According to PBEsol, the (110) surface plane of cadmium(II) oxide (CdO) (space group No. 225) (5.0 Å film) has a mean distance to the nearest neighbour of 2.299 Å, a distance between the film's outermost nuclei of 3.201 Å and a shortest distance between two atoms of 2.289 Å.
According to r2SCAN, the (100) surface of BaCdSbF (space group P4/nmm) (9.1 Å film) has a mean distance to the nearest neighbour of 2.704 Å, a distance between the film's outermost nuclei of 7.213 Å and a shortest distance between two atoms of 2.506 Å.
According to PBE, the (010) surface plane of AuCuSn8 (space group No. 21) (17.6 Å film) has a mean distance to the nearest neighbour of 2.797 Å, a distance between the film's outermost nuclei of 14.52 Å and a shortest distance between two atoms of 2.726 Å.
At the PBEsol level, the (11-20) surface plane of Li4Ag2PbBi (space group No. 160) (11.8 Å film) shows a mean distance to the nearest neighbour of 2.757 Å, a distance between the film's outermost nuclei of 10.07 Å and a shortest distance between two atoms of 2.660 Å.
At the PBE level, the (010) surface plane of β-zirconium monosilicide (space group No. 63) (5.0 Å film) shows a mean distance to the nearest neighbour of 2.674 Å, a distance between the film's outermost nuclei of 2.405 Å and a shortest distance between two atoms of 2.674 Å.
At the PBE level, the (110) surface plane of CaGa2C2 (space group No. 10) (10.2 Å film) shows a mean distance to the nearest neighbour of 2.055 Å, a distance between the film's outermost nuclei of 8.650 Å and a shortest distance between two atoms of 1.373 Å.
At the r2SCAN level, the (100) surface plane of khatyrkite (Al2Cu) (6.0 Å film) shows a mean distance to the nearest neighbour of 2.490 Å, a distance between the film's outermost nuclei of 4.633 Å and a shortest distance between two atoms of 2.406 Å.
According to PBEsol, the (11-20) surface plane of ordered Sc0.75In0.25N (space group No. 166) (4.8 Å film) has a mean distance to the nearest neighbour of 2.168 Å, a distance between the film's outermost nuclei of 3.319 Å and a shortest distance between two atoms of 2.058 Å.
At the PBE level, the (001) surface plane of FeSi-type manganese silicide (9.0 Å film) shows a mean distance to the nearest neighbour of 2.333 Å, a distance between the film's outermost nuclei of 7.626 Å and a shortest distance between two atoms of 2.293 Å.
At the PBEsol level, the (100) surface plane of NaYBi (space group No. 139) (7.2 Å film) shows a mean distance to the nearest neighbour of 3.138 Å, a distance between the film's outermost nuclei of 5.492 Å and a shortest distance between two atoms of 3.079 Å.
At the PBEsol level, the (11-20) surface plane of ordered SnS0.5Se0.5 (space group No. 166) (6.2 Å film) shows a mean distance to the nearest neighbour of 2.789 Å, a distance between the film's outermost nuclei of 3.956 Å and a shortest distance between two atoms of 2.711 Å.
At the PBEsol level, the (100) surface plane of In2GaP2As (space group No. 44) (8.2 Å film) shows a mean distance to the nearest neighbour of 2.454 Å, a distance between the film's outermost nuclei of 6.705 Å and a shortest distance between two atoms of 2.333 Å.
At the PBE+D3(BJ) level, an isolated sheet of ordered GaSb0.5As0.5 (space group No. 99) (1 layer) shows a mean distance to the nearest neighbour of 2.635 Å, a height between the outermost atoms of 3.434 Å and a lattice constant a of 4.106 Å.
According to PBE, the (001) surface plane of sanmartinite (zinc tungsten oxide) (5.0 Å film) has a mean distance to the nearest neighbour of 1.808 Å, a distance between the film's outermost nuclei of 4.248 Å and a shortest distance between two atoms of 1.786 Å.
At the r2SCAN+D3(BJ) level, a sheet of Sb6Se2Te7 (space group C2/m) (2 layers) shows a mean distance to the nearest neighbour of 2.913 Å, a height between the outermost atoms of 17.71 Å and a mean spacing of the layers of 10.25 Å.
At the r2SCAN level, the (010) surface of TiMo3N2 (space group Imm2) (4.2 Å film) shows a mean distance to the nearest neighbour of 2.081 Å, a distance between the film's outermost nuclei of 2.584 Å and a shortest distance between two atoms of 2.034 Å.
According to PBEsol, the (110) surface plane of manganese aluminum (MnAl) (space group No. 123) (15.5 Å film) has a mean distance to the nearest neighbour of 2.569 Å, a distance between the film's outermost nuclei of 13.70 Å and a shortest distance between two atoms of 2.528 Å.
According to PBEsol, the (001) surface plane of elemental silver (Ag) (space group No. 225) (6.2 Å film) has a mean distance to the nearest neighbour of 2.842 Å, a distance between the film's outermost nuclei of 3.983 Å and a shortest distance between two atoms of 2.842 Å.
According to r2SCAN, the (11-20) surface plane of AgCu2 (space group No. 164) (4.0 Å film) has a mean distance to the nearest neighbour of 2.500 Å, a distance between the film's outermost nuclei of 2.912 Å and a shortest distance between two atoms of 2.360 Å.
According to PBEsol, the (001) surface plane of TaNb2C3 (space group No. 139) (20.0 Å film) has a mean distance to the nearest neighbour of 2.180 Å, a distance between the film's outermost nuclei of 17.84 Å and a shortest distance between two atoms of 2.071 Å.
According to PBEsol, the (11-20) surface plane of delafossite silver indium oxide (space group No. 166) (4.9 Å film) has a mean distance to the nearest neighbour of 2.041 Å, a distance between the film's outermost nuclei of 3.274 Å and a shortest distance between two atoms of 2.011 Å.
At the PBE level, the (11-20) surface plane of ordered Hg0.5Zn0.5Se0.5Te0.5 (space group No. 160) (6.6 Å film) shows a mean distance to the nearest neighbour of 2.571 Å, a distance between the film's outermost nuclei of 5.104 Å and a shortest distance between two atoms of 2.456 Å.
According to PBEsol, the (11-20) surface plane of Bh CoPt (9.4 Å film) has a mean distance to the nearest neighbour of 2.480 Å, a distance between the film's outermost nuclei of 7.978 Å and a shortest distance between two atoms of 2.367 Å.
According to LDA, the (010) surface of orthorhombic NiGe (space group Pnma) (3.4 Å film) has a mean distance to the nearest neighbour of 2.326 Å, a distance between the film's outermost nuclei of 2.598 Å and a shortest distance between two atoms of 2.326 Å.